LAK on r²SCAN geometries run on a-In–Ga–Zn–O with cation ratio In:Ga:Zn = 1:3:2, 12 In atoms, defect-free, melt-quenched sample 6 (remark: such values missed their lab check, which had only other elements; a learned potential made the glass) finished: average magnitude of the ¹¹⁵In quadrupole coupling constant C_Q over all In atoms = 210 MHz, mean abs(C_Q) of ¹¹⁵In (6 sites, In–O CN = 5) = 254 MHz, mean abs(C_Q) of ¹¹⁵In (6 sites, In–O CN = 6) = 167 MHz